Simulation summary

Mg2YAg (Cmcm), Ti substituting for Y, 1 in 8 by DFT (r2SCAN) => density of states within about 0.4 eV of the Fermi energy 0.591 states/eV per atom, DOS spin polarization near EF 4.26 %, maximum spin magnetic moment on a single atom 1.660 μ_B